Simulation summary

Formula & Symmetry & Theory & Result & experiment \\
\hline
Li$_4$Cr$_3$F$_{12}$ & #5 & r2SCAN+U & ρ$_{calc}$ 3.52 g/cm3; E$_{hull}$ (compound itself excluded from the hull) 10 meV per atom & - \\
Cs$_2$HfTe$_2$Se & #20 & r2SCAN meta-GGA & ρ$_{calc}$ 5.03 g/cm3; E$_{hull}$ (compound itself excluded from the hull) -7 meV per atom; E$_{coh}$ 3.84 eV/atom & - \\
VTcB2 & Amm2 & r2SCAN meta-GGA & ρ$_{calc}$ 7.57 g/cm3; E$_{hull}$ (compound itself excluded from the hull) -6 meV per atom; E$_{coh}$ 6.51 eV/atom; electronic DOS g(E$_F$) 0.50 per eV per atom & - \\
MoP2O7 & P21 & r2SCAN meta-GGA & ρ$_{calc}$ 3.21 g/cm3; E$_{hull}$ (compound itself excluded from the hull) 28 meV per atom; E$_{coh}$ 5.44 eV/atom & - \\
Y$_2$Cu$_2$GaGe & #187 & r2SCAN meta-GGA & ρ$_{calc}$ 6.48 g/cm3; E$_{hull}$ (compound itself excluded from the hull) 34 meV per atom; E$_{coh}$ 4.43 eV/atom; electronic DOS g(E$_F$) 0.57 per eV per atom & - \\
SrLaNiO$_4$ & #107 & DFT (PBE) & ρ$_{calc}$ 6.31 g/cm3; E$_{hull}$ (compound itself excluded from the hull) -8 meV per atom; E$_{coh}$ 5.64 eV/atom; electronic DOS g(E$_F$) 0.18 per eV per atom & - \\
SrNi12B6 & R-3m & DFT (PBE) & ρ$_{calc}$ 7.19 g/cm3; E$_{hull}$ (compound itself excluded from the hull) -68 meV per atom; E$_{coh}$ 5.41 eV/atom; electronic DOS g(E$_F$) 0.50 per eV per atom & - \\
Rb2MnI6 & I4/m & r2SCAN+rVV10 & ρ$_{calc}$ 4.73 g/cm3; E$_{hull}$ (compound itself excluded from the hull) 35 meV per atom; E$_{coh}$ 2.56 eV/atom; electronic DOS g(E$_F$) 0.24 per eV per atom & - \\
K$_3$Rh$_6$Ge$_2$Sb$_4$ & #139 & r2SCAN+rVV10 & ρ$_{calc}$ 6.47 g/cm3; E$_{coh}$ 4.33 eV/atom; electronic DOS g(E$_F$) 0.26 per eV per atom & - \\
VF$_4$ & #14 & r2SCAN+U & ρ$_{calc}$ 3.30 g/cm3; E$_{hull}$ (compound itself excluded from the hull) -30 meV per atom & density 3.15 g/cm³ (293 K, pyknometry) \\
Fe$_3$Se$_4$ & #12 & r2SCAN meta-GGA & ρ$_{calc}$ 5.58 g/cm3; E$_{coh}$ 3.77 eV/atom; electronic DOS g(E$_F$) 0.46 per eV per atom & density 6.52 g/cm³ (monoclinic, pseudo NiAs type, powder, 293 K, X-ray density from cell, neutron diffraction) \\
CaFe2OS2 & Pmmn & r2SCAN meta-GGA & ρ$_{calc}$ 3.66 g/cm3; E$_{hull}$ (compound itself excluded from the hull) 24 meV per atom; E$_{coh}$ 4.82 eV/atom; electronic DOS g(E$_F$) 0.21 per eV per atom & - \\
Be$_6$Al$_2$O$_9$ & #8 & r2SCAN+U & ρ$_{calc}$ 3.03 g/cm3 & - \\
KReO$_4$ & #141 & r2SCAN meta-GGA & ρ$_{calc}$ 4.15 g/cm3; E$_{coh}$ 5.32 eV/atom & KReO4 (tetragonal, I41/a): density 4.68 g/cm³ \\
CsAg & #225 & DFT (PBE) & ρ$_{calc}$ 3.44 g/cm3; E$_{hull}$ (compound itself excluded from the hull) 90 meV per atom; E$_{coh}$ 1.53 eV/atom & - \\
CaIr$_2$P$_2$ & #139 & r2SCAN meta-GGA & ρ$_{calc}$ 10.34 g/cm3; E$_{hull}$ (compound itself excluded from the hull) 172 meV per atom; electronic DOS g(E$_F$) 0.40 per eV per atom & - \\